We ran DFT-r2SCAN on Fe5Ge in Cmmm, no. 65 and found that its mean Bader effective charge Q_B of Fe is 0.08 e and its mean Bader effective charge Q_B of Ge is -0.42 e.